DFT results

Formula & Symmetry & Method & Result \\
\hline
TiNi3-type ThPd$_3$ & - & DFT-r2SCAN & cell volume per atom 18.5 Å³/atom \\
monoclinic ordered ZnI$_{1.5}$Br$_{0.5}$ & C2 & r²SCAN+rVV10 & magnetic moment 0.00 μ_B/atom \\
monoclinic MgC$_2$O$_4$Cl$_2$ & C2 & r²SCAN+rVV10 & ρ 1.68 g/cm3; decomposition energy (negative if stable) 97 meV atom⁻¹; E$_{coh}$ per atom 5.04 eV/atom \\
tetragonal SrBiSe$_2$F & P4/nmm & HSE06+D3 & E$_f$ -1.92 eV/atom \\
NbO2I & Pnma & r²SCAN+D4 & E$_f$ -2.24 eV/atom \\
trigonal LuHfSbO$_6$ & P$\bar{3}$1c & r²SCANh & computed minimum direct band gap 4.95 eV; ρ 8.57 g/cm3 \\
cubic ZrVF$_6$ & Fm$\bar{3}$m & r²SCAN+U & magnetic moment 0.00 μ_B/atom \\
tetragonal BaRu$_2$Ge$_2$ & I4/mmm & DFT-r2SCAN & E$_f$ -0.51 eV/atom \\
triclinic Hg$_2$ReO$_4$(OH) & P$\bar{1}$ & DFT-r2SCAN & cell volume per atom 17.3 Å³/atom \\
K3Au3Sb2 & R-3m & r²SCAN+rVV10 & ρ 6.71 g/cm3; E$_{coh}$ per atom 2.98 eV/atom \\
HfZrNi2P2 & P-3m1 & DFT-r2SCAN & computed E$_g$ 0.00 eV \\
monoclinic Cs$_2$CoCrS$_4$ & C2/m & r²SCAN+rVV10 & magnetic moment 0.00 μ_B/atom \\
hexagonal TlCrSe$_2$ & P6$_3$/mmc & BEEF-vdW & E$_f$ -0.53 eV/atom \\
rhombohedral KYSe$_2$ & R$\bar{3}$m & DFT-HSE06 & computed minimum direct band gap 3.67 eV \\
monoclinic Li$_2$Cu$_2$O$_3$ & C2/c & DFT-r2SCAN & cell volume per atom 9.2 Å³/atom \\
rhombohedral Tl$_3$LaTe$_3$ & R3c & r²SCAN+rVV10 & computed E$_g$ 1.09 eV \\